DFT results

crystal, symmetry, method, calculated band gap Eg [eV], experiment
tetragonal LaMg2Ni2, I4/mmm, r²SCAN, 0.00, -
rhombohedral KYO2, R-3m, HSE06, 5.62, -
trigonal YAg2ScO4, P-3m1, HSE06, 3.69, -
monoclinic GeOSe, P21/c, HSE06, 2.98, -
tetragonal YbGa5, I4/mmm, r²SCAN, 0.00, -
Sr2P2O7, Pnma, HSE06, 6.99, -
monoclinic ordered CsBr0.4Cl0.6, C2/m, HSE06, 5.73, -
orthorhombic HfZn16, Cmcm, r²SCAN, 0.00, -
monoclinic Na3CeMn2Se6, C2/m, HSE06, 0.00, -
In7Ga5, Pmm2, r²SCAN, 0.00, -
orthorhombic Ba2ZnBi3, Pmm2, r2SCAN+rVV10, 0.00, -
trigonal BaHfV2O8, P-3m1, HSE06, 4.69, -
monoclinic CsNaAgF6, C2, HSE06, 2.23, -
Sc6Ge2Se3S, C2/m, HSE06, 0.00, -
Mg2HfNi9, R-3m, r²SCAN, 0.00, -
tetragonal MgRh2PdC, P4/mmm, r²SCAN, 0.00, -
Na2Ra2UO2S4, P-1, HSE06, 2.58, -
monoclinic KAuCl4, P21/c, r2SCAN+rVV10, 1.56, -
orthorhombic NiIrCu, Cmcm, HSE06, 0.00, -
monoclinic Ca2C2H, C2/c, HSE06, 0.00, -
triclinic (C6H8N2)(C6I2F4), P-1, HSE06, 3.90, -
Mg2Zr2Pd3, R3m, r²SCAN, 0.00, -
2-MnP4, -, HSE06, 1.52, "MnP4 (monoclinic 8-layer (8L), C2/c): band gap 0.28 eV (single crystal, thermal gap, twice the resistivity activation energy, resistivity vs temperature)"
hexagonal MgAg3Zn3, P63/m, r²SCAN, 0.00, -
monoclinic C20H14F2N2, P21/c, HSE06, 2.46, -
orthorhombic CeCmBr6, Amm2, HSE06, 3.82, -
triclinic C13H9NO5, P-1, HSE06, 3.60, -
tetragonal K3ReH8, I-42m, HSE06, 3.60, -
KPbInF6, Imma, HSE06, 5.11, -
trigonal Pu3ICl7, P3m1, HSE06, 0.14, -
tetragonal BaNiPdAs2, I-4m2, HSE06, 0.00, -
C5H5BF3NO, P-1, HSE06, 3.43, -